Computed values

- clean (111) surface of copper, (cyclopentadienyl)tris(dimethylamido)hafnium adsorbed on a full inhibitor layer of butylamine (bound by BuNH2 → C4H10N* + ½ H2; 6.1 per nm²), less one molecule per cell,, surface cell area 1.48 nm²: r2SCAN+rVV10 closest H···H contact between the adsorbed molecule and the inhibitor layer 2.19 Å, elevation of the precursor's Hf above the highest non-hydrogen atom of the undisturbed layer 3.4 Å, Bader charge of the adsorbate 0.00 e
- amorphous Al2O3 with 7.2 OH per 100 Å² of surface, reaction [C8H17S]* + Mo(CO)6 → [C8H17S]Mo(CO)5* + CO at a full inhibitor layer of 1-octanethiol (bound by OctSH + OH* → C8H17S* + H2O; 4.5 per nm²), surface cell area 1.11 nm²: ωB97M-V//r2SCAN+rVV10 (remark: not checked against measurements; a higher saddle may lie on the way; an unconfirmed saddle; one patch of a glass that a learned potential made; the slab has a lower form) transition-state energy relative to the separated reactants 1.97 eV, energy barrier with respect to the adsorbed state 2.49 eV
- amorphous gallium zinc oxide with an atomic Ga:Zn ratio of 5:1, H atom (of a hydroxyl; nearest O at 0.970 and 2.28 Å; its O has Ga at 2.08 Å (which has 5 O), Ga at 2.10 Å (5 O), Ga at 2.14 Å (5 O)) at interstitial H (charge +1; as a hydroxyl; nearest metals Ga at 2.5 Å, Ga at 2.5 Å, Zn at 2.5 Å, Zn at 2.5 Å and Ga at 2.6 Å): r2SCAN meta-GGA (remark: such values missed their lab check, which had only other elements; a learned potential made the glass; includes a lasting rearrangement of the glass) ²H quadrupolar coupling constant (C_Q) 0.283 MHz, quadrupolar asymmetry 0.04
- amorphous gallium zinc oxide with an atomic Ga:Zn ratio of 1:2, Zn atom (bonded to 4 O; 3.20 Å from the defect) at an O vacancy holding one H (charge +1; as H on metal; the missing O was bonded to 4 Zn; nearest metals Zn at 1.8 Å, Zn at 2.0 Å, Zn at 2.5 Å, Zn at 3.0 Å and Ga at 3.0 Å): HSE06 on r2SCAN geometries (remark: such values missed their lab check; a learned potential made the glass) ⁶⁷Zn C_Q 25.5 MHz
- wurtzite GaN, nickel incorporated on the gallium sublattice, overall spin moment 3 μB when the defect charge is 0, 2 μB when it is -1: r2SCAN meta-GGA mass-weighted structural difference ΔQ = (Σ mi ΔR_i²)^½ between charge states 0 and -1 1.07 amu^½ Å, peak atomic displacement for the 0/-1 charge-state pair 0.13 Å
- Y on Pd's site in free-standing monolayer PdSe2 (pentagonal): HSE06 hybrid DFT (remark: such values missed their lab check) (+1/0) defect level above the top of the valence band 0.95 eV, (+1/0) defect level below the bottom of the conduction band 1.26 eV, absolute (+1/0) transition level (vacuum level = 0) -5.03 eV, (0/-1) defect level above the top of the valence band 1.39 eV, (0/-1) defect level below the bottom of the conduction band 0.82 eV, absolute (0/-1) transition level (vacuum level = 0) -4.58 eV
- single gas-phase pair of neutral S and La atoms, lowest state found, referenced to the free atoms: scalar-relativistic PBE0 (remark: not checked against measurements) two-body interaction energy at 0.25 Å separation 9314.4 eV, two-body interaction energy at 0.3 Å separation 6143.0 eV, two-body interaction energy at 0.35 Å separation 4128.8 eV, two-body interaction energy at 0.4 Å separation 2887.7 eV, two-body interaction energy at 0.45 Å separation 2095.0 eV, two-body interaction energy at 0.5 Å separation 1565.4 eV
- alpha-Si3N4, boron incorporated on the nitrogen sublattice, Wyckoff 2a site with 3 Si neighbours, mean distance 1.73 Å, under the most favourable growth conditions, Δμ_B = -0.52 eV and Δμ_N = -2.23 eV relative to the elemental phases: r2SCAN with HSE06 band edges (remark: not checked against measurements) defect formation energy at the valence band maximum (q = +2) 1.51 eV, defect formation energy at the valence band maximum (q = +1) 1.64 eV, defect formation energy at the valence band maximum (q = 0) 2.39 eV, defect formation energy at the valence band maximum (q = -1) 6.31 eV, defect formation energy at the valence band maximum (q = -2) 11.35 eV, defect formation energy E^f for a mid-gap Fermi level 2.39 eV
- gas-phase dissociation HMe-amd → Me-amd + H, parent molecule: N,N'-dimethylacetamidine: B2GP-PLYP-D3(BJ)//ωB97X-D3(BJ) (remark: not checked against measurements) BDE at 0 K 4.06 eV
- Al-terminated θ-CuAl2(110) / 4 atomic planes of hcp Ru(0001) / Al-terminated θ-CuAl2(110) junction, ordered bottom → top, 1:3:1 lateral supercell, strained ≤3.1%, close-packed directions in parallel: DFT (PBEsol) (remark: the same calculation in r2SCAN missed its lab check; an idealized interface) Wa(Ru/top CuAl2) 3.75 J/m²
- gas-phase dissociation GaMe(NiPr2) → Ga(NiPr2) + CH3: B2GP-PLYP-D3(BJ)//ωB97X-D3(BJ) (remark: not checked against measurements) BDE at 0 K 1.01 eV
- low-density a-InGaZnO4 model with ρ = 5.24 g·cm⁻³, 24 Zn atoms, pristine structure from quench run 7: r2SCAN meta-GGA (remark: not checked against measurements; a learned potential made the glass) standard deviation of the initial-state Zn 1s core-level shift across atoms 0.35 eV, lowest Zn 1s binding energy relative to the mean over Zn atoms (initial state) -0.65 eV, most positive initial-state Zn 1s chemical shift from the average binding energy of these zinc atoms 0.68 eV